Calculated properties

We ran DFT (r2SCAN) on an O atom (bonded to 2 In and 1 Ga; 3.78 Å from the defect) at an O vacancy holding two H (charge 0; as two H on metals; the missing O was bonded to 2 In and 2 Zn; nearest metals Zn at 1.8 Å, In at 2.2 Å, In at 2.4 Å, Zn at 2.6 Å and Ga at 3.3 Å) in amorphous In-Ga-Zn oxide (In:Ga:Zn = 1:1:2) (remark: such values missed their lab check; a learned potential made the glass; the sign means little, as η is near 1) and found that its ¹⁷O quadrupole coupling C_Q (eQV_zz/h) is 4.08 MHz and its electric field gradient asymmetry parameter is 0.91.

When gaseous Ta(NEtMe)2 (name: bis(ethylmethylamido)tantalum) is calculated with binary-encounter-Bethe (BEB) theory on G0W0 levels//ωB97X-D3(BJ) (remark: not checked against measurements), the electron collisional ionisation rate coefficient in a Maxwellian plasma with kT_e = 2 eV is 4.3e-15 m³/s, the electron collisional ionisation rate coefficient in a Maxwellian plasma with kT_e = 3 eV is 1.8e-14 m³/s, the electron collisional ionisation rate coefficient in a Maxwellian plasma with kT_e = 5 eV is 7e-14 m³/s and the electron collisional ionisation rate coefficient in a Maxwellian plasma with kT_e = 10 eV is 2.7e-13 m³/s.

We ran optB88-vdW//rev-vdW-DF2 on the elementary step Si3H8* → SiH3SiH2* + SiH3* on the Si-terminated tetragonal MoSi2(112) slab bearing 5.6 I per nm² (cell cross-section 1.24 nm^2) (remark: the same calculation in rev-vdW-DF2 missed its lab check on clean surfaces' barriers; the surface itself rearranges; the barrier may be far too high, as the path may not begin at the reactant's lowest pose; the layer rearranges into a higher form than its reference, and a lower one may exist; the search may have missed a lower arrangement of the layer; only an estimate, as no saddle converged) and found that its energy barrier for the surface reaction from the adsorbed initial state is 2.64 eV.

We ran PBEsol ΔSCF on r2SCAN+rVV10 geometries on a Cl atom (in Cl4Mo; bonded to Mo, and to Ir of the surface; Cl-Mo 2.81 Å, Cl-surface Ir 2.40 Å) of reacted MoCl5 (split into Cl4Mo (on Ir and O) and Cl (on Ir)) on 0.25 ML O(fcc)/Ir(111)-(2×2) (coverage = 0.98/nm2) (remark: not checked against measurements; other products may be lower) and found that its ΔBE(Cl 2p3/2) vs. Cl bonded to H in HCl(g) (adsorbate-free surface work function Φ added) is -3.99 eV.

We ran hybrid DFT (HSE06) on V_O near the SiO2/relaxed Si0.75Ge0.25(001) interface (at a depth of 0.0 Å in amorphous SiO2 from interface 1, 2-fold coordinated by Si) (remark: one site in one model; shallow levels aren't counted) and found that its stable charge state across the Si0.75Ge0.25 band gap is 0.00 e.

We ran B3LYP-D4/C-PCM on Si-O bond breaking by acid hydrolysis (H3O⁺, aqueous) in the Si(OH)F2-OSiH3 cluster model of SiO2 (no additional explicit H2O molecules, 1 mol/L etchant, associative route) (remark: this method missed its lab check; with so few waters the barrier may be far off) and found that its Gibbs free energy rise ΔG (25 °C, between the two barrier-defining points of ωB97M-V) is 99.3 kJ mol⁻¹.

When vanadium on the silicon site in NiSi2 (Fm-3m, No. 225) (element-rich limits at μ_i = μ_i(pure element) or where a vacancy formation energy reaches zero, other compounds neglected) is calculated with RPBE on r2SCAN geometries (remark: not checked against measurements), the solution energy of V under Ni-rich conditions, relative to bulk V is -0.16 eV and the solution energy of V under Si-rich conditions, relative to bulk V is 0.31 eV.

When crystalline Cr(C5H5)(CO)3H (molecular solid, space group: P21/c, formula units per primitive cell: 4) is calculated with rev-vdW-DF2 (remark: this method missed its lab check on differences between like compounds; probably too high, as the crystal has no thermal expansion or disorder), the S_gas − S_solid at 298 K and 1 bar is 195 J/(mol K).

When the TMGa precursor adsorbed on a bare (110)-oriented InAs substrate (intact molecule, surface coverage 0.64 nm^-2) is calculated with r2SCAN+rVV10 (remark: this method missed its lab check), the binding energy to the surface (negative if bound) is -1.07 eV.

When a complex of magnesium on the hafnium site and an oxygen vacancy defect in baddeleyite-type HfO2 (3-fold Hf-coordinated O site, mean distance 2.08 Å, total magnetic moment 0 μB for q = +2 and 1 μB for q = +1) is calculated with DFT (r2SCAN) (remark: one charge is never the lowest (negative U); from an extrapolated curve; such values missed their lab check), the relaxation energy in charge state +2, from the equilibrium geometry of charge state +1 is 2.45 eV.

We ran LAK on r2SCAN geometries on an O atom (bonded to 2 Ga and 1 Zn; 3.50 Å from the defect) at interstitial H (charge +1; as a hydroxyl; nearest metals Zn at 2.3 Å, Ga at 2.4 Å, Ga at 2.9 Å, Zn at 3.0 Å and Ga at 3.1 Å) in amorphous GaZnO_x (Ga/Zn = 2/1) (remark: such values missed their lab check; a learned potential made the glass; includes a lasting rearrangement of the glass) and found that its ¹⁷O quadrupole coupling C_Q (eQV_zz/h) is 5.54 MHz.

We ran RPBE//r2SCAN+rVV10 on the etch step *TiF2 + *O + HF(g) + H2O(g) → *TiF2-F + *O-H + H2O(g) (HF splitting its H-F bond over TiF2 and O, with H2O as the proton's relay) on fluorinated rutile TiO2(110), with 5.2 terminal F and 5.2 bridging F per nm² (at a site where one Ti atom starts bonded to O at 1.86, O at 1.90, O at 1.90, O at 2.02, F at 1.97, F at 1.97 Å, 1.15 nm² cell) (remark: not checked against measurements; an adsorbed atom ends beneath the surface; other bonds change too; sensitive to the slab's thickness; the surface is metastable, as it has a lower form) and found that its ΔE_rxn (separated reactants → separated products, most favourable site found) is -1.22 eV.

When diffusive transport of hafnium along the Cu(111)/TiN(111) coincidence interface (TiN terminated by Ti) (coincidence-site match of 4:3 surface cells, θ = 30°, TiN strain -2.4%, -2.4%) is calculated with RPBE (remark: the same calculation in r2SCAN missed its lab check; an idealized interface), the Q = E_f + E_m along [-101] (E_f = 0 if no defect must form) is 1.11 eV and the Q = E_f + E_m along [1-21] (E_f = 0 if no defect must form) is 1.11 eV.

We ran HSE06 on r2SCAN+rVV10 geometries on a parallel bilayer of CdBr2 in AbC BcA stacking (sites lettered from the bottom, anions in capitals) (remark: not checked against measurements) and found that its calculated electronic band gap is 4.31 eV.

We ran DD-PBE0 on HSE06 geometries on ruthenium on a lattice site in cubic diamond (C) (charge -1, spin 1/2, about C3v symmetry, nucleus: Ru with 12 C at 1.81 to 2.58 Å, part of the defect and with the most spin) (remark: not checked against measurements) and found that its quadrupolar coupling constant of ruthenium-101 is -319 MHz.

We ran r2SCAN with half a core hole on an O atom (of a hydroxyl; neighbours In at 2.21 Å (which has 6 O), In at 2.25 Å (6 O), In at 2.30 Å (6 O); H at 1.018 Å; 1.02 Å from the defect) at interstitial H (charge +1; as a hydroxyl; nearest metals In at 2.5 Å, In at 2.6 Å, In at 2.6 Å, In at 2.7 Å and Ga at 2.8 Å) in amorphous indium gallium zinc oxide with an atomic ratio of In:Ga:Zn = 4:1:1 (remark: such values missed their lab check; a learned potential made the glass) and found that its O K-edge absorption onset shift relative to the same atom without the defect is 1.72 eV and its O K-edge XAS centroid shift vs. the same atom in the defect-free structure is 1.43 eV.